DFT results

[r2SCAN+rVV10] Rb₂LaYSe₄ [P2/m]: conduction-band density-of-states effective mass = 0.97 m_0, conduction-band effective DOS at 300 K = 2.4e+19 per cm³, CB1–CB2 separation = 0.05 eV, hole effective mass m_h* = 0.91 m_0, m_h* (DOS) = 1.4 m_0, effective valence band density of states (300 K) = 4.1e+19 per cm³
[r2SCAN] Na₂RuTeO₆ [R3]: conduction-band density-of-states effective mass = 9.2 m_0, conduction-band effective DOS at 300 K = 7.1e+20 per cm³, energy separation to the next conduction band of the same spin = 0.09 eV, energy offset to the CBM of the other spin channel = 1.43 eV, hole effective mass m_h* = 2.7 m_0, m_h* (DOS) = 5.7 m_0
[r2SCAN+rVV10] KFeSe2 [C2/c]: conduction-band density-of-states effective mass = 4.3 m_0, conduction-band effective DOS at 300 K = 2.3e+20 per cm³, energy separation to the next conduction band of the same spin = 0.02 eV, hole effective mass m_h* = 1.1 m_0, m_h* (DOS) = 1.9 m_0, effective valence band density of states (300 K) = 6.7e+19 per cm³
[r2SCAN+rVV10] C8H18Cl2Cu2S2 [P21/c]: conduction-band density-of-states effective mass = 6.8 m_0, conduction-band effective DOS at 300 K = 4.5e+20 per cm³, CB1–CB2 separation = 0.00 eV, hole effective mass m_h* = 4.2 m_0, m_h* (DOS) = 3.3 m_0, effective valence band density of states (300 K) = 1.5e+20 per cm³
[r2SCAN+U] KBa₂CoO₄ [I4/mmm]: conduction-band density-of-states effective mass = 28 m_0, conduction-band effective DOS at 300 K = 3.6e+21 per cm³, energy separation to the next conduction band of the same spin = 0.00 eV, hole effective mass m_h* = 3.8 m_0, m_h* (DOS) = 3.2 m_0, effective valence band density of states (300 K) = 1.4e+20 per cm³
[r2SCAN+rVV10] FeC₆O₂N₆H₈ [C2/m]: conduction-band density-of-states effective mass = 12 m_0, conduction-band effective DOS at 300 K = 1.1e+21 per cm³, energy separation to the next conduction band of the same spin = 0.31 eV, m_h* (DOS) = 24 m_0, effective valence band density of states (300 K) = 2.9e+21 per cm³, ΔE to next VB (same spin) = 1.52 eV
[r2SCAN] KLiTiS₃ [C2/c]: conduction-band density-of-states effective mass = 3.1 m_0, conduction-band effective DOS at 300 K = 1.4e+20 per cm³, CB1–CB2 separation = 0.50 eV, hole effective mass m_h* = 0.69 m_0, m_h* (DOS) = 0.75 m_0, effective valence band density of states (300 K) = 1.6e+19 per cm³
[r2SCAN] BaCa2MoO6 [R-3]: conduction-band density-of-states effective mass = 3.4 m_0, conduction-band effective DOS at 300 K = 1.6e+20 per cm³, CB1–CB2 separation = 0.14 eV, hole effective mass m_h* = 5.8 m_0, m_h* (DOS) = 18 m_0, effective valence band density of states (300 K) = 1.9e+21 per cm³
[r2SCAN+U] FeCm₂SbO₇ [Imma]: conduction-band density-of-states effective mass = 1.7 m_0, conduction-band effective DOS at 300 K = 5.7e+19 per cm³, energy separation to the next conduction band of the same spin = 0.28 eV, hole effective mass m_h* = 2.5 m_0, m_h* (DOS) = 4.7 m_0, effective valence band density of states (300 K) = 2.6e+20 per cm³
[r2SCAN+U] Fe₁₀OF₁₉ [Amm2]: conduction-band density-of-states effective mass = 17 m_0, conduction-band effective DOS at 300 K = 1.8e+21 per cm³, energy separation to the next conduction band of the same spin = 0.13 eV, energy offset to the CBM of the other spin channel = 1.49 eV, m_h* (DOS) = 14 m_0, effective valence band density of states (300 K) = 1.4e+21 per cm³
[r2SCAN+rVV10] C₁₄H₁₀O₁₀ [P1̄]: conduction-band density-of-states effective mass = 3.0 m_0, conduction-band effective DOS at 300 K = 1.3e+20 per cm³, CB1–CB2 separation = 0.86 eV, hole effective mass m_h* = 4.4 m_0, m_h* (DOS) = 6.9 m_0, effective valence band density of states (300 K) = 4.5e+20 per cm³
[r2SCAN] Sc2TiSe4 [C2/m]: conduction-band density-of-states effective mass = 2.4 m_0, conduction-band effective DOS at 300 K = 9.1e+19 per cm³, energy separation to the next conduction band of the same spin = 0.03 eV, hole effective mass m_h* = 1.4 m_0, m_h* (DOS) = 1.7 m_0, effective valence band density of states (300 K) = 5.3e+19 per cm³
[r2SCAN+rVV10] CsSrAsS4 [P21/m]: conduction-band density-of-states effective mass = 0.87 m_0, conduction-band effective DOS at 300 K = 2e+19 per cm³, CB1–CB2 separation = 0.25 eV, hole effective mass m_h* = 1.4 m_0, m_h* (DOS) = 4.4 m_0, effective valence band density of states (300 K) = 2.3e+20 per cm³
[r2SCAN+rVV10] C₂₃H₄₀N₂O₅ [P1]: conduction-band density-of-states effective mass = 9.4 m_0, conduction-band effective DOS at 300 K = 7.2e+20 per cm³, CB1–CB2 separation = 0.15 eV, hole effective mass m_h* = 26 m_0, m_h* (DOS) = 11 m_0, effective valence band density of states (300 K) = 8.8e+20 per cm³
[r2SCAN+rVV10] C₆H₇NO₅ [P1̄]: conduction-band density-of-states effective mass = 8.1 m_0, conduction-band effective DOS at 300 K = 5.8e+20 per cm³, CB1–CB2 separation = 0.16 eV, hole effective mass m_h* = 10 m_0, m_h* (DOS) = 15 m_0, effective valence band density of states (300 K) = 1.4e+21 per cm³
[r2SCAN] LiCuSnS₃ [P2₁/m]: conduction-band density-of-states effective mass = 0.82 m_0, conduction-band effective DOS at 300 K = 1.9e+19 per cm³, CB1–CB2 separation = 0.56 eV, hole effective mass m_h* = 1.5 m_0, m_h* (DOS) = 4.9 m_0, effective valence band density of states (300 K) = 2.7e+20 per cm³
[r2SCAN] NbP4O12 [C2/c]: conduction-band density-of-states effective mass = 13 m_0, conduction-band effective DOS at 300 K = 1.2e+21 per cm³, energy separation to the next conduction band of the same spin = 0.08 eV, m_h* (DOS) = 26 m_0, effective valence band density of states (300 K) = 3.3e+21 per cm³, ΔE to next VB (same spin) = 2.58 eV
[r2SCAN] Ba2Nb2O7 [C2/m]: conduction-band density-of-states effective mass = 0.80 m_0, conduction-band effective DOS at 300 K = 1.8e+19 per cm³, CB1–CB2 separation = 0.14 eV, hole effective mass m_h* = 3.7 m_0, m_h* (DOS) = 5.3 m_0, effective valence band density of states (300 K) = 3.1e+20 per cm³
[r2SCAN+U] Fe₁₀O₉F₁₁ [Pm]: conduction-band density-of-states effective mass = 18 m_0, conduction-band effective DOS at 300 K = 1.9e+21 per cm³, energy separation to the next conduction band of the same spin = 0.00 eV, energy offset to the CBM of the other spin channel = 0.03 eV, m_h* (DOS) = 15 m_0, effective valence band density of states (300 K) = 1.5e+21 per cm³
[r2SCAN] Ca₂AgF₆ [P1̄]: conduction-band density-of-states effective mass = 7.5 m_0, conduction-band effective DOS at 300 K = 5.2e+20 per cm³, energy separation to the next conduction band of the same spin = 4.23 eV, energy offset to the CBM of the other spin channel = 4.19 eV, hole effective mass m_h* = 4.7 m_0, m_h* (DOS) = 3.2 m_0
[r2SCAN+U] Cs3Li2UCl9 [P-3m1]: conduction-band density-of-states effective mass = 8.1 m_0, conduction-band effective DOS at 300 K = 5.8e+20 per cm³, energy separation to the next conduction band of the same spin = 0.00 eV, energy offset to the CBM of the other spin channel = 0.93 eV, hole effective mass m_h* = 24 m_0, m_h* (DOS) = 6.3 m_0
[r2SCAN+rVV10] Lu₂Br₃ [C2/m]: conduction-band density-of-states effective mass = 2.3 m_0, conduction-band effective DOS at 300 K = 8.9e+19 per cm³, CB1–CB2 separation = 0.33 eV, hole effective mass m_h* = 4.2 m_0, m_h* (DOS) = 6.6 m_0, effective valence band density of states (300 K) = 4.3e+20 per cm³
[r2SCAN+rVV10] FrCdCmSe₃ [Cmcm]: conduction-band density-of-states effective mass = 0.28 m_0, conduction-band effective DOS at 300 K = 3.7e+18 per cm³, energy separation to the next conduction band of the same spin = 0.15 eV, hole effective mass m_h* = 1.3 m_0, m_h* (DOS) = 2.0 m_0, effective valence band density of states (300 K) = 6.9e+19 per cm³
[r2SCAN+U] Na₃Zn₂NiF₉ [P3̄m1]: conduction-band density-of-states effective mass = 0.51 m_0, conduction-band effective DOS at 300 K = 9e+18 per cm³, energy separation to the next conduction band of the same spin = 0.68 eV, hole effective mass m_h* = 1.2 m_0, m_h* (DOS) = 2.6 m_0, effective valence band density of states (300 K) = 1.1e+20 per cm³